Computed values

[B3LYP-D4/C-PCM] second reaction intermediate in the oxidation of the Si–Sn bond of a SiF3-SnH3 cluster (model of SiGeSn) by H2O2 in water, 3 further explicit waters, etchant at 1 mol/L, multistep oxidation; at this point: adduct: Si-Sn distance (bond to the leaving group) = 2.637 Å
[B3LYP-D4/C-PCM] first intermediate in the aqueous oxidation of the Si-Sn bond of SiH3-SnH3 (a cluster model of SiGeSn) by HO2⁻, 3 further explicit waters, etchant at 1 mol/L, multistep oxidation; at this point: adduct: Si-Sn distance (bond to the leaving group) = 2.618 Å, Si-O distance (new bond) = 1.934 Å, angle between the new bond and the bond to the leaving group = 82 degrees